Calculated properties

[r2SCAN+U] CrVO3 (P-1): atomic volume = 10 Å3/atom
[r2SCAN+rVV10 shifted to the HSE06 gap] RbLuSe2 (P63/mmc): RI (long-wavelength limit) = 2.29, high-frequency relative permittivity = 5.23, n(589 nm) = 2.42, zero-frequency electronic birefringence Δn(0) = 0.092, double refraction for 589 nm light = 0.125, Abbe no. = 12
[r2SCAN] AlRh3Zr2 (No. 194): interband ε_2 at 0.5 eV = 83, interband ε_2 at 0.75 eV = 51, interband ε_2 at 1 eV = 33, interband ε_2 at 1.25 eV = 41, interband ε_2 at 1.5 eV = 43, interband ε_2 at 2 eV = 30
[r2SCAN+rVV10] C26H28CdN4O8 (No. 2): number of 2p electrons per carbon atom in filled states = 2.7, C 2p-band center vs. VBM (occupied states) = -5.02 eV, number of 2p electrons per oxygen atom in filled states = 4.7, O 2p-band center vs. VBM (occupied states) = -3.74 eV
[r2SCAN] InPd6Sr2Si (No. 12): ε_1 at 633 nm = 1.3, imaginary dielectric function ε_2(633 nm) = 16
[r2SCAN+rVV10] Cu2PdSiTe4 (I-42m): ε_1 at 633 nm = 2.8, imaginary dielectric function ε_2(633 nm) = 6.0
[r2SCAN] NbVW4Mo2 (P-4m2): reflectance at 450 nm = 56 %, reflectance at 550 nm = 56 %, reflectance at 633 nm = 58 %, reflectance at 650 nm = 59 %
[r2SCAN] Ba2AgZn4In3 (P-4m2): modulus of rigidity (G) = 19.7 GPa, Young's modulus of elasticity = 51.9 GPa, Poisson ratio (ν) = 0.32, mass density = 6.56 g/cm³, inverse volume compressibility = 46.9 GPa, A_U = 0.48
[r2SCAN] IrRhBaB2 (No. 119): bulk elastic modulus = 103 GPa
[r2SCAN+rVV10] Li3VO4·8H2O (No. 1): average Bader charge of Li = 0.90 e, average Bader charge of V = 2.26 e, average Bader charge of O = -1.26 e, average Bader charge of H = 0.64 e
[r2SCAN] Pd12Sr2Si7 (No. 174): Sr 4d partial density of states at the Fermi level per eV per Sr atom = 0.61, Pd 4d partial density of states at the Fermi level per eV per Pd atom = 0.28, Si 3p partial density of states at the Fermi level per eV per Si atom = 0.50
[r2SCAN+rVV10] Bi4Hg3Sb2 (No. 2): Hg 5d partial density of states at the Fermi level per eV per Hg atom = 0.009, Bi 6s partial density of states at the Fermi level per eV per Bi atom = 0.021, Bi 6p partial density of states at the Fermi level per eV per Bi atom = 0.31, Sb 5s partial density of states at the Fermi level per eV per Sb atom = 0.032, Sb 5p partial density of states at the Fermi level per eV per Sb atom = 0.28
[r2SCAN+rVV10] Ge5As2Te8 (No. 164): number of 4s electrons per germanium atom in filled states = 1.9, normalized first moment of the occupied Ge 4s projected density of states about E_F = -7.73 eV, number of 4p electrons per germanium atom in filled states = 2.2, normalized first moment of the occupied Ge 4p projected density of states about E_F = -4.25 eV, number of 4s electrons per arsenic atom in filled states = 1.9, normalized first moment of the occupied As 4s projected density of states about E_F = -11.24 eV
[r2SCAN+rVV10 shifted to the HSE06 gap] NpRb2Cl8 (No. 2): direct absorption onset at α = 1 μm⁻¹ = 3.68 eV, computed absorption onset relative to the band gap = 0.17 eV, direct absorption onset at α = 10 μm⁻¹ = 4.76 eV, linear absorption coefficient (direct transitions, 589 nm) = 0.00 per μm, ideal solar cell efficiency for a 0.5 μm thick absorber with direct absorption only = 0.5 %
[r2SCAN] Pd7Zr (No. 225): lightness in the CIE L*a*b* color space = 82, a* value = -6, CIELAB b* = 9, colour coordinate C* (CIELAB) = 11
[r2SCAN] SnInRhSr (No. 160): lightness in the CIE L*a*b* color space = 76, a* value = -6, CIELAB b* = 12, colour coordinate C* (CIELAB) = 13
[r2SCAN] Mg2ZnSb2 (P3m1): bulk elastic modulus = 49 GPa
[r2SCAN] Au5Ca6Sb (No. 71): Ca 3d partial density of states at the Fermi level per eV per Ca atom = 0.41, Au 5d partial density of states at the Fermi level per eV per Au atom = 0.035, Sb 5s partial density of states at the Fermi level per eV per Sb atom = 0.015, Sb 5p partial density of states at the Fermi level per eV per Sb atom = 0.18
[r2SCAN] Pd4Ca3Si2 (No. 12): hyperbolic window width = 0.00 eV, avg. Im ε_inter for λ from 800 to 2500 nm = 28
[r2SCAN] Ga2Co (No. 70): elastic modulus c11 = 237 GPa, elastic modulus c12 = 86.3 GPa, elastic modulus c13 = 50.3 GPa, elastic modulus c22 = 196 GPa, elastic modulus c23 = 40.8 GPa, elastic modulus c33 = 228 GPa
[r2SCAN] Sn2PtSr (No. 63): ω_p = 4.36 eV, rms band velocity at the Fermi level = 6.96 ×10⁵ m/s, figure of merit ρ_0λ = 18.9 ×10⁻¹⁶ Ω m², smallest principal plasma frequency = 3.35 eV, largest intraband plasma frequency = 5.03 eV, product of resistivity and electron mean free path along the most favourable axis = 14.2 ×10⁻¹⁶ Ω m²
[r2SCAN+U] CrGaNa2O4 (No. 10): ΔE to next VB (same spin) = 0.07 eV
[r2SCAN] NbMnRuSn (F-43m): maximum integrated spin magnetization within an atomic sphere = 3.47 μ_B
[r2SCAN+rVV10] NaRbSe (No. 129): DOS effective mass m_d* of the conduction band = 0.26 m_0, effective density of states in the conduction band at 300 K = 3.4e+18 cm^-3, energy offset of the second conduction band from the first = 1.23 eV, effective hole mass = 2.0 m_0, density-of-states mass m_d* for holes = 3.7 m_0, valence-band effective DOS at 300 K = 1.8e+20 cm^-3